InYSc₂N₄ (space group #25) by GGA-PBE => calculated largest E_g near the Fermi energy 0.892 eV, calculated energy gap between occupied and unoccupied states 0.892 eV
TiFe, thin film exposing the (110) face, ~12 Å thick, outermost Fe replaced by Cr by DFT-LDA => WF 4.98 eV
ordered PbSe₀.₁₂₅S₀.₈₇₅, isolated sheet by optB88-vdW => ionization potential (IP) 4.60 eV
TiMo2RuN2 (space group Imm2), (100) surface, 6.3 Å film by r2SCAN+rVV10 => WF 4.08 eV
Zr₃GeO₈ (space group #121), neutral V(Zr) (4-fold site), 24 atoms per supercell by DFT-LDA => net spin magnetic moment per cell 4 μ_B, largest local spin magnetic moment μ_spin 0.665 μ_B
TiSnSe4 (space group P-3m1), neutral Ti vacancy, 24-atom cell, from the pure elements by PBE+D3(BJ) => formation energy 4.99 eV
Janus SnSSe (space group #156), isolated sheet, 1-layer by r2SCAN+D3(BJ) (remark: doubtful) => ionization potential (IP) 6.31 eV
TiSi (titanium monosilicide) (space group #65), (100) surface plane, film 14.5 angstroms in thickness by GGA-PBE (remark: doubtful: it includes the strain energy of another functional's geometry) => surface energy γ 1.49 J m-2
(11-20) VNbCN surface (space group #156), film 8.7 angstroms in thickness by GGA-PBEsol => avg. NN distance r_NN 2.020 angstrom, geometric slab thickness excluding atomic radii 7.226 angstrom, separation of the closest pair of atoms 1.877 angstrom
InSb₃Se₃Te₃, isolated sheet by revPBE (remark: doubtful) => ionization potential (IP) 5.23 eV
H₂CoO₂ (space group #12) by r2SCAN+rVV10 => largest local spin magnetic moment μ_spin 2.583 μ_B
ordered Sn₀.₅Ge₀.₅F₂ (space group #4), isolated sheet, 1-layer by r2SCAN+rVV10+SOC (remark: doubtful: it includes the strain energy of another functional's geometry) => formation energy from the elements -2.25 eV/atom
A15 niobium stannide by GGA-PBE => unit-cell parameter a 5.317 angstrom; vs measured: a = 5.29 Å
(010) Fe₃Co surface (space group #65), film 7.9 angstroms in thickness by PET-OMat-S (machine-learned potential) => surface energy γ 2.43 J m-2
(010) SnGeSiN₄ surface (space group #11), film 4.7 angstroms in thickness by r²SCAN => avg. NN distance r_NN 1.761 angstrom, geometric slab thickness excluding atomic radii 3.752 angstrom, separation of the closest pair of atoms 1.619 angstrom
(100) PdNiSi₂ surface (space group #31), film 10.2 angstroms in thickness by r²SCAN => DOS within ~0.2 eV of E_F 0.362 states/eV per atom
ZrCoH₃ (zirconium cobalt trihydride) (space group #63) by GGA-PBE => net magnetic moment μ 0.14 μB per atom
CuGaSSe (space group #24) by GGA-PBE => unit-cell parameter a 5.515 angstrom, lattice parameter b 5.552 angstrom, cell length c 11.01 angstrom
Sn₂GeSi₂₁ (space group #35) by GGA-PBE => V/N 22.9 Å3/atom
YScAlN3 (space group P3m1) by GGA-PBE => unit-cell parameter a 3.209 angstrom, cell length c 7.776 angstrom
ordered Ta₀.₅Nb₀.₅N (space group #187) by GGA-PBEsol => formation energy from the elements -1.32 eV/atom
(010) Ga₂AlSb₃ surface (space group #44), film 13.0 angstroms in thickness by RPBE => calculated band-gap energy 0.64 eV
RuNiGe₄ (space group #166) by GGA-PBE => unit-cell parameter a 4.128 angstrom, cell length c 20.30 angstrom
RbAu4In2 (space group I4/mcm), neutral Au-on-In antisite, 28-atom cell, from the pure elements by PET-OMAD-S (machine-learned potential) => formation energy 0.66 eV